Simulation summary

We ran r2SCAN on Se substituting for As (site 3 of 5) in In2Al4PAs5 (space group Cm) (1 in 15) and found that its lattice constant a is 13.61 Å, its lattice constant b is 4.071 Å, its lattice constant c is 11.56 Å, its mean distance from the doped site to its 4 nearest neighbours is 2.633 Å and its change in volume per atom is 0.133 %.